Ca₂ScTaN₄ (311̄) in P2/m, terminated by Ca₂ScTaN₄ over Ca₂ScTaN₄; r²SCAN; scalar surface stress ½ Tr f (positive if tensile) 0.0 N/m